First-principles data

Within r2SCAN meta-GGA, WV3O8 in Cmmm (+2% biaxial strain in the (001) plane) is found to have a cell volume per atom of 10.6 Å³ per atom.
Within DFT (PBEsol), NiFe3Ta2 in R-3m (120-degree spin ordering) is found to have a mean nearest-neighbor separation of 2.489 Å.
Within DFT (PBEsol), BiLuSr2O6 in C2/m is found to have a total (electronic + ionic) dielectric constant of 26.1.
Within PET-OMat-S (machine-learned potential), Y2ScInN4 in Pmm2 is found to have a cell volume per atom of 13.5 Å³ per atom.